Computed values

titanium disilicide [Fddd], Si randomly substituted for Ti, 36% of Ti sites, equivalent to 11.9 per 100 total lattice sites by GGA-PBEsol (remark: the lattice partly rebuilt itself on relaxing; a cell changed shape, which a film might not allow; not fully relaxed) → rms displacement u_rms of atoms from their lattice sites 0.44 angstrom, largest principal strain against the perfect crystal at equal volume (in any cell, uncertain by up to 2 points) 3.9 %
IrAl [Pm-3m], nitrogen atoms inserted at random interstitial positions, c = 2.8/100 per lattice site, initialized at the position found in a DFT site search by GGA-PBEsol (remark: the interstitials may not be on their most stable site; many interstitials left their starting site) → rms displacement u_rms of atoms from their lattice sites 0.13 angstrom, largest principal strain against the perfect crystal at equal volume (in any cell, uncertain by up to 2 points) 1.4 %, average number of aluminum atoms coordinating an interstitial 2.9, average number of iridium atoms coordinating an interstitial 2
ZrN [Fm-3m], randomly placed Si atoms on Zr sites, 2.9 per 100 lattice sites, or 6% of the Zr sites by GGA-PBEsol → rms displacement u_rms of atoms from their lattice sites 0.11 angstrom, largest principal strain against the perfect crystal at equal volume (in any cell, uncertain by up to 2 points) 0.2 %
Al3V [I4/mmm], randomly placed Al vacancies, D022 structure, 6.2 per 100 lattice sites, or 8% of the Al sites, begun with parallel moments by GGA-PBEsol (remark: a cell changed shape, which a film might not allow) → rms displacement u_rms of atoms from their lattice sites 0.12 angstrom, largest principal strain against the perfect crystal at equal volume (in any cell, uncertain by up to 2 points) 3.1 %
Ru [P63/mmc], randomly placed interstitial O atoms, 12.0 per 100 lattice sites by GGA-PBEsol → rms displacement u_rms of atoms from their lattice sites 0.23 angstrom, largest principal strain against the perfect crystal at equal volume (in any cell, uncertain by up to 2 points) 2.3 %, average number of ruthenium atoms coordinating an interstitial 4
tungsten disilicide [I4/mmm], random vacancies on the W sublattice, 17% of W sites, equivalent to 5.8 per 100 total lattice sites by GGA-PBEsol → rms displacement u_rms of atoms from their lattice sites 0.09 angstrom, largest principal strain against the perfect crystal at equal volume (in any cell, uncertain by up to 2 points) 1.0 %
palladium silicide [P-62m], site-exchange disorder, degree of long-range order η = 0.50, 1 for perfect order, 0 for a random alloy by GGA-PBEsol (remark: part may come from the host's own distortion; the lattice partly rebuilt itself on relaxing; a cell changed shape, which a film might not allow) → rms displacement u_rms of atoms from their lattice sites 1.09 angstrom, largest principal strain against the perfect crystal at equal volume (in any cell, uncertain by up to 2 points) 10.4 %
rhodium silicide [Pnma], Rh randomly substituted for Si, 6% of Si sites, equivalent to 3.0 per 100 total lattice sites by GGA-PBEsol (remark: a cell changed shape, which a film might not allow) → rms displacement u_rms of atoms from their lattice sites 0.15 angstrom, largest principal strain against the perfect crystal at equal volume (in any cell, uncertain by up to 2 points) 3.0 %